DFT results

compound  symmetry  case  method  remark  result
Nb  No. 229  -  DFT-r2SCAN  not checked against measurements  ballistic conductance per cross-sectional area of the bulk crystal for [1-1-1] transport at 300 K 1.85 ×10¹⁵ S/m²
monoclinic O<sub>2</sub>Zr  No. 14  zirconium-site mercury, spin state with total moment 0 μB for defect charge +2 and 1 μB for defect charge +1  HISS  the host itself traps this carrier about as well; this method missed its lab check  ε(2+/+) − E<sub>v</sub> 0.98 eV; E<sub>c</sub> − ε(2+/+) 5.15 eV
the gas-phase dissociation TeCl(NMe2) → TeCl + NMe2  -  -  PBE0-D3(BJ)//ωB97X-D3(BJ)  not checked against measurements  bond dissociation energy at 0 K 1.90 eV
substitutional Mg on the Al site at the 180° domain wall lying in the (10-10) plane of wurtzite AlN  -  IDB* (zigzag), biaxial (0001) strain of +4%, defect charge state -1, areal density on the wall 1/(94 Å²)  LDA on r²SCAN+rVV10 geometries  not checked against measurements; uncorrected for its images' field, which can attract the wall  domain-wall binding energy of the defect (positive = bound) 0.141 eV; unsigned energy difference of the defect between the two domains 0.000 eV
bare Si(001) slab with the (2×1) reconstruction  -  band of the Si-H stretch of SiH bonded to three Si (one mode per cell) at the reacting site after the step SiH4(g) → SiH3* + H* (at the two atoms of one dimer (bare Si and bare Si)), 2.4 nm² surface cell  DFT-PBEsol  not checked against measurements; the product may have lower forms  I<sub>IR</sub> per cell (E ⊥ surface) 7.7 km/mol
Ru(CH3NC(CH2)NCH3)(Me-amd) adsorbed on Ru(10-11)  -  Me-amd: N,N'-dimethylacetamidinate  rev-vdW-DF2  this method missed its lab check  formation energy referenced to solid Ru and gas-phase CH<sub>4</sub>, NH<sub>3</sub> and H<sub>2</sub> 5.33 eV
α-PbO<sub>2</sub>-type TiO<sub>2</sub> with 3 Si substituted for Ti per 8 formula units  -  SQS, no configurational averaging, zero stress, space group: P1  r²SCAN+rVV10  not checked against measurements; the α-PbO2-type cell's phonons weren't tested  shortest crystallographic axis length 4.409 Å; intermediate lattice parameter 4.699 Å; max(a, b, c) 5.349 Å; V<sub>f</sub>.u. 27.69 Å³; maximum ionic displacement relative to the ideal sites 0.19 Å
SiMe3(OMe) adsorbed on bare Ge(100), with buckled dimers (p(2×2))  -  molecular adsorption, coverage 0.78 nm⁻²  RPBE-D3//r²SCAN+rVV10  the same calculation in r2SCAN+rVV10 missed its lab check  E<sub>ad</sub> (negative values indicate attraction to the surface) -0.65 eV
zinc oxide ZnO  -  zinc-site gallium, +1 charge state, 1 × 10²⁰ defects per cm³, excluding scattering by free carriers, isotropic average  r²SCAN + T-matrix and Boltzmann transport  this method missed its lab check on dopants that give free carriers; the defect's scattering is probably a little low  relative reduction in κ<sub>ph</sub> (300 K) 8.2 %; defect contribution to the thermal resistivity at 300 K 1.9 m K/kW
the gas-phase dissociative ionization e⁻ + NbO(OH) → Nb(OH)⁺ + O + 2 e⁻  -  -  B2GP-PLYP-D3(BJ)//ωB97X-D3(BJ)  not checked against measurements  minimum energy thermochemically required for the reaction at 0 K 14.14 eV
cobalt silicide CoSi<sub>2</sub>  No. 225  Si lattice sites left vacant at random, Si-site fraction 4%, overall site fraction 2.9/100  DFT-PBEsol  -  RMS atomic displacement from lattice sites 0.09 Å; largest principal strain against the perfect crystal at equal volume (in any cell, uncertain by up to 2 points) 0.4 %
the reaction CHCCHC* → CCHCC* + H* on Co(0001)  -  -  r²SCAN+rVV10//rev-vdW-DF2  not checked against measurements; its magnetic state may differ from rev-vdW-DF2's  reaction energy for separately adsorbed reactants and products 0.25 eV
low-density non-crystalline InGaZnO<sub>4</sub> (mass density 5.53 g/cm³)  -  O atom (bonded to 1 In, 1 Ga and 1 Zn at 1.84 to 2.09 Å), quenched, defect-free, sample ID 7  HSE06 on r²SCAN geometries  such values missed their lab check; a learned potential made the glass  NQCC C_Q for ¹⁷O 4.08 MHz
a 6-atom Ru cluster on α-cristobalite SiO2(101) with 4.9 NH2 per nm²  -  lowest form found, unreacted with the surface  rev-vdW-DF2  the same calculation in r2SCAN+rVV10 missed its lab check; may include a change of the surface itself; an atom lies within the surface; includes the cost of raising sunken adatoms to the surface; the surface is metastable, as it has a lower form  binding energy per atom relative to isolated adatoms (positive = bound) 1.88 eV; dissociation energy for loss of one atom as an isolated adatom 3.02 eV
polar orthorhombic (Pca21) Hf0.5Zr0.5O2 with Al on 6.25% of the cation sites and compensating vacancies on 1.56% of the O sites  -  (111) film at 0% biaxial strain, one quasi-random Hf15Zr15Al2O63 cell, uniform polarization reversal with oxygen crossing the cation planes, through Pbcm  DFT-PBEsol  not checked against measurements  ferroelectric switching barrier 143.2 meV per formula unit; energy of the polarization-reversed state with respect to the starting state, for a fixed dopant arrangement 10.9 meV per formula unit; half the switched polarization along c 71.5 μC/cm2
lithium–xenon neutral-atom pair in isolation  -  ΔE = E<sub>pair</sub> − ΣE_atom, lowest electronic state identified  scalar-relativistic ωB97M-V  not checked against measurements  pair interaction energy at an interatomic distance of 1.4 Å 12.82 eV; pair interaction energy at an interatomic distance of 1.5 Å 9.196 eV; pair interaction energy at an interatomic distance of 1.6 Å 6.571 eV; pair interaction energy at an interatomic distance of 1.8 Å 3.342 eV; pair interaction energy at an interatomic distance of 2 Å 1.724 eV; pair interaction energy at an interatomic distance of 2.2 Å 0.927 eV
a-In-Zn-O (In:Zn = 2:1) containing an H_i defect  -  -  DFT-r2SCAN  a learned potential made the glass; the activation energy is too high, to judge by measurements  standard deviation over samples of the long-range migration barrier from the deepest site, charge +1 0.16 eV
Al/Sc-terminated Al<sub>3</sub>Sc(111) with P in a subsurface interstitial position  -  most stable subsurface site at depths of 2.15 to 4.3 Å, 1.1 P per nm²  rev-vdW-DF2  a host atom moved far off its site; metastable, as a structure with a displaced host atom lies over 1 eV lower  height h of P above the top atoms of the bare surface -4.28 Å; d<sub>min</sub>(P–Al) 2.27 Å; d<sub>min</sub>(P–Sc) 2.77 Å; P Bader charge -2.46 e
wurtzite Al<sub>0.75</sub>Sc<sub>0.25</sub>N with 12.5% Gd on the cation sublattice  -  fully relaxed, single Al<sub>30</sub>Sc<sub>12</sub>Gd<sub>6</sub>N<sub>48</sub> SQS  r²SCAN+rVV10  this method missed its lab check  high-frequency relative permittivity ε<sub>∞</sub> perpendicular to c 5.22; ε<sub>∞</sub>,∥ 5.44
3C-SiC:Al (F-43m, [Al] = 1.8×10²¹ cm⁻³, 3.7% of Si sites)  -  neutral dopants in a periodic supercell, undoped r2SCAN lattice parameters  DFT-r2SCAN  not checked against measurements  average linear lattice expansion if the cell were free to relax 0.209 %; relative change in lattice parameter per unit dopant concentration 1.16 Å³; computed bandgap shift caused solely by the dopants' lattice strain 0.004 eV
amorphous mixed oxide of indium, gallium and zinc in the atomic proportions 2:2:1  -  Zn atom (bonded to 4 O; 2.30 Å from the defect) at interstitial H (charge -1; as a hydroxyl; nearest metals Zn at 2.3 Å, Ga at 2.4 Å, Ga at 2.4 Å, In at 2.8 Å and In at 2.9 Å)  HSE06 on r²SCAN geometries  such values missed their lab check; a learned potential made the glass; it may ionize in a larger cell; metals trap two of the electrons, and in HSE06 such forms are almost never as stable as charge +1  ⁶⁷Zn NMR quadrupolar coupling parameter C_Q -24.5 MHz
the gas-phase reaction AlMe2(NEt2) → AlMe2 + NEt2  -  -  a collision-limit estimate on CCSD(T)//PBE0-D3(BJ)  not checked against measurements  upper bound on log10(k∞/s⁻¹) at 200 °C -24.4; upper bound on log10(k∞/s⁻¹) at 300 °C -16.7; upper bound on log10(k∞/s⁻¹) at 400 °C -11.3
bare C54-TiSi2(001) versus amorphous SiO2 with 4.1 OH per nm²  -  initial uptake of tricarbonyl(trimethylenemethane)ruthenium after the inhibitor trimethoxy(propyl)silane (100 Pa; a layer with a one-molecule gap in each cell wherever it stays), precursor at 10 Pa  transition-state theory on optB88-vdW//r²SCAN+rVV10 (no better than guessing on published processes)  r2SCAN+rVV10 missed its lab check on sticking probabilities; first steps on ideal surfaces, not a film's selectivity; one patch of a glass that a learned potential made; the reference surface relaxed to a lower form; the slab has a lower form; this approach missed its lab check on selectivity; uptake on TiSi2(001) is rough  lg of the uptake rate on TiSi<sub>2</sub>(001) relative to that on SiO<sub>2</sub>, at 150 °C 4.6
amorphous mixed oxide of indium, gallium and zinc in the atomic proportions 3:1:2  -  O atom (bonded to 1 In, 1 Ga and 1 Zn; 3.66 Å from the defect) at interstitial H (charge -1; as a hydroxyl; nearest metals Zn at 2.5 Å, Ga at 2.9 Å, In at 2.9 Å, Ga at 2.9 Å and In at 3.0 Å)  HSE06 on r²SCAN geometries  such values missed their lab check; a learned potential made the glass; it may ionize in a larger cell; metals trap two of the electrons, and in HSE06 such forms are almost never as stable as charge +1  NQCC C_Q for ¹⁷O 5.81 MHz
reaction Rh(CH2CHCHCH2)(Cp)* → Rh(CH2CHCCH2)(Cp)* + H* on Rh(111)  -  -  rev-vdW-DF2  -  C–H distance in the transition state, breaking bond 1.49 Å; imaginary frequency of the transition state (magnitude, rigid slab) 719 cm^-1; net Bader charge on the adsorbate in the activated complex -0.06 e; zero-point energy correction to the forward activation energy -0.17 eV
the gas-phase reaction (CH3)3CNH2 → CH3C(CH3)NH2 + CH3  -  -  a collision-limit estimate on PBE0-D3(BJ) with Lindemann falloff  not checked against measurements  common logarithm of an upper bound to k in s⁻¹ at 300 °C, N<sub>2</sub> bath gas at 100 Pa -10.0
initially bare Pt(111), after adsorbing 22.5 O per nm²  -  0.80 nm² cell  r²SCAN+rVV10  a rebuilt layer, which a real surface needn't reach; r2SCAN+rVV10's magnetism here may be an artefact; this method missed its lab check on level shifts  vacuum level relative to the Fermi level 6.23 eV; shift in work function (ΔΦ) caused by the surface modification 0.43 eV
reaction of HF with GeHF<sub>2</sub>(SiH<sub>3</sub>) in water to give GeF<sub>3</sub>(SiH<sub>3</sub>) and H<sub>2</sub>  -  1 M in pure H2O, no dissociation, no explicit solvent waters  DLPNO-CCSD(T)/CBS//B3LYP-D4 plus ωB97M-V/SMD solvation  checked against only a few measurements; the continuum hydrates HF too weakly  Gibbs free energy of reaction at 25 °C -37.4 kJ/mol
excess Al atom in non-crystalline MgSiO<sub>3</sub>  -  E<sub>F</sub> at midgap  DD-PBE0 on r²SCAN geometries  not checked against measurements; a learned potential made the glass  lowest-energy charge state 3 e
clean iridium (111) surface  -  reaction HfCl4 → HfCl3* + Cl*, 1.02 nm² supercell, gas pressure 10 Pa  transition-state theory on optB88-vdW//r²SCAN+rVV10  r2SCAN+rVV10 missed its lab check on sticking probabilities; the product can fall back, so it assumes a further step that takes 1 s  log10(r<sub>net</sub> / s⁻¹) per site at 150 °C, competing reactions neglected -3.3; log10(r<sub>net</sub> / s⁻¹) per site at 250 °C, competing reactions neglected -2.5; log10(r<sub>net</sub> / s⁻¹) per site at 350 °C, competing reactions neglected -2.5; log10(r<sub>net</sub> / s⁻¹) per site at 450 °C, competing reactions neglected -3.8
the aqueous cleavage of the Si-Si bond of Si(SiH3)F2-SiH3 (a cluster model of silicon) by HCl  -  3 further explicit waters, etchant at 1 mol/L, its parts already together, associative path  LC-ωPBE-D3(BJ)/SMD//B3LYP-D4  this method missed its lab check; the change with temperature is unreliable  log10 of the Eyring rate constant per bond (s⁻¹) at 80 °C and 1 M preassociated etchant -6.9
gaseous AlH2Cl  -  name: chlorodihydridoaluminium  ωB97M-V without VV10//ωB97X-D3(BJ)  not checked against measurements  mean electronic polarisability at zero frequency 6.28 Å³